First-principles data

Within a test of r²SCAN+U's magnetic order (no splitting calculated), CrNbO4 in I41md (remark: not an altermagnet) is found to have an average altermagnetic splitting ⟨ΔE⟩ from HSE06 of 0.000 eV. Ru<sub>2</sub>Gd<sub>5</sub>O<sub>12</sub> in C2/m, No. 12 was studied in a test of r²SCAN's magnetic order (no splitting calculated) (remark: not an altermagnet), where its average altermagnetic splitting ⟨ΔE⟩ from HSE06 equals 0.000 eV. CoSrN in Cmcm, No. 63 was studied in HSE06 hybrid DFT, where its average altermagnetic splitting ⟨ΔE⟩ from HSE06 equals 0.020 eV. CoTiO4 in I41md was studied in a test of r²SCAN+U's magnetic order (no splitting calculated) (remark: not an altermagnet), where its average altermagnetic splitting ⟨ΔE⟩ from HSE06 equals 0.000 eV. Within HSE06 hybrid DFT, V3O4 in I41md is found to have an average altermagnetic splitting ⟨ΔE⟩ from HSE06 of 0.053 eV. ludwigite-type Ni<sub>2</sub>MnO<sub>5</sub>B was studied in a test of r²SCAN+U's magnetic order (no splitting calculated), where its average altermagnetic splitting ⟨ΔE⟩ from HSE06 equals 0.000 eV. Within a test of r²SCAN+U's magnetic order (no splitting calculated), Cu<sub>2</sub>SrO<sub>3</sub> in Cmmm, No. 65 (remark: not an altermagnet) is found to have an average altermagnetic splitting ⟨ΔE⟩ from HSE06 of 0.000 eV. Ru<sub>2</sub>BaO<sub>7</sub> in Ama2, No. 40 was studied in a test of r²SCAN's magnetic order (no splitting calculated) (remark: not an altermagnet), where its average altermagnetic splitting ⟨ΔE⟩ from HSE06 equals 0.000 eV.